DFT results

According to LAK + Landauer transport, Ti substituting for Cu at the (211) twin boundary in θ-CuAl2 (1.36 solute atoms per nm²) (remark: the same calculation in r2SCAN missed its lab check on pure metals' clean boundaries; may include another fault beside the boundary; a lower, rearranged form isn't counted; may not be converged) has a ΔRA relative to the clean boundary of 0.13 fΩ m², a specific resistance (resistance × area) of 1.08 fΩ m², an electron reflection coefficient R (mean) of 50.1 % and a Landauer conductance divided by cross-sectional area of 0.4649 ×10¹⁵ S/m². According to rev-vdW-DF2//r2SCAN+rVV10, an inhibitor layer of butanethiol (bound by BuSH → C4H9S* + ½ H2) on bare TiN(100) surface (cell footprint 1.78 nm²) (remark: r2SCAN+rVV10 missed its lab check on layers' densities and losses; its electronic state is in doubt) has a reaction energy per additional molecule on increasing the coverage from 3.9 to 4.5 nm⁻² of -1.40 eV, a reaction energy per additional molecule on increasing the coverage from 4.5 to 5 nm⁻² of -1.25 eV, a reaction energy per additional molecule on increasing the coverage from 5 to 5.6 nm⁻² of -0.77 eV and a reaction energy per additional molecule on increasing the coverage from 5.6 to 6.2 nm⁻² of -0.04 eV. At the LAK on r2SCAN geometries level, an O atom (bonded to 2 In and 2 Zn; 2.97 Å from the defect) at interstitial H (charge +1; as a hydroxyl; nearest metals Zn at 2.2 Å, In at 2.5 Å, In at 2.6 Å, In at 2.7 Å and In at 2.9 Å) in a-In–Ga–Zn–O with cation ratio In:Ga:Zn = 10:1:1 (remark: such values missed their lab check; a learned potential made the glass) shows a ¹⁷O QCC (C_Q) of 1.74 MHz. According to r²SCAN, Pt substituted at the W position in non-crystalline WN (average over sites) (remark: a learned potential made the glass) has a QB(Pt) of -0.08 e, a V_Bader(Pt) of 17.6 Å³, a local moment on the Pt atom of 0.0 Bohr magnetons and a NN distance around Pt of 2.07 Å. According to r2SCAN+rVV10//rev-vdW-DF2, the reaction [RhCl(PF3)2]2(g) → 2 Rh(s) + 4 PF3(g) + Cl2(g) (remark: this method missed its lab check, putting depositions too far uphill) has a ΔEel for the reaction of 5.17 eV, a Gibbs free energy change at 200 °C for gaseous reactants and products each at 1 bar of 1.86 eV, a Gibbs free energy change at 300 °C for gaseous reactants and products each at 1 bar of 1.24 eV and a Gibbs free energy change at 400 °C for gaseous reactants and products each at 1 bar of 0.63 eV. At the ωB97X-D3(BJ) level, gaseous Rh(acac)⁻ (doublet, anion of: (acetylacetonato)rhodium) (remark: a ground state's spin is unsure) shows a zero-point energy of 3.035 eV. According to r2SCAN + Boltzmann transport, β-molybdenum monoboride (remark: this method missed its lab check) has a phonon-limited electrical resistivity along a at 373 K of 21.3 uOhm cm, a phonon-limited electrical resistivity along b at 373 K of 16.6 uOhm cm, a phonon-limited electrical resistivity along c at 373 K of 14.0 uOhm cm and a phonon-limited electrical resistivity at 373 K, averaged over directions of 16.8 uOhm cm. According to HSE06 on r2SCAN+rVV10 geometries, a vacuum-separated HfO2 (010) slab containing 6 cation planes and constructed from the non-centrosymmetric orthorhombic structure (space group Pca2_1) (polar axis [001], H2O-covered surfaces (4 H2O/26 Å² each)) (remark: this method missed its lab check; some molecules are loosely bound and turn easily; sensitive to the arrangement of H; the k-mesh can miss a band edge) has an ionization energy from the bulk VBM averaged over both surfaces of 8.68 eV. According to r2SCAN+rVV10, the reaction GeH3CH3(g) → GeH2CH3* + H* (dissociative adsorption) at neighbouring atoms of two dimers in one row (bare Si and bare Si) on clean Si(001)-2x1 (cell cross-section 2.36 nm² parallel to the surface) has a R(Ge-Si) in the transition-state geometry, new bond of 2.59 Å, a R(H-Si) in the transition-state geometry, new bond of 1.76 Å, a TS bond length of the Ge–H bond that is cleaved of 1.80 Å and a lower bound on the imaginary frequency of the transition state of 459 1/cm. At the transition-state theory on rev-vdW-DF2//r2SCAN+rVV10 level, (benzene)(1,3-cyclohexadiene)ruthenium adsorbed on bare Mo(110) slab (cell footprint 1.12 nm²) (remark: this method missed its lab check on desorption; crowded by its periodic images; the adsorbed molecule has a nearly broken bond) shows an Arrhenius activation energy for molecular desorption (250 °C) of 4.81 eV, a log10[k_des,mol (s⁻¹)] at 150 °C of -37.8, a log10[k_des,mol (s⁻¹)] at 250 °C of -26.9, a log10[k_des,mol (s⁻¹)] at 350 °C of -19.4 and a log10[k_des,mol (s⁻¹)] at 450 °C of -14.1. At the r2SCAN + T-matrix level, the point defect P_N in wurtzite aluminium nitride (space group P6_3mc) (zero net charge) (remark: not checked against measurements) shows a frequency of resonant phonon scattering of 5.4 THz. At the LDA level, antipolar o-Hf0.5Zr0.5O2 (Pbca) with 18.8% Al cation substitution compensated by 4.69% vacancies on the O sublattice (stress-free, Hf13Zr13Al6O61 SQS supercell, one configuration) (remark: not checked against measurements) shows a shortest edge length of the pseudo-cubic unit cell of 4.952 Å, a middle pseudocubic lattice parameter of 4.969 Å and a longest pseudocubic axis of 5.093 Å.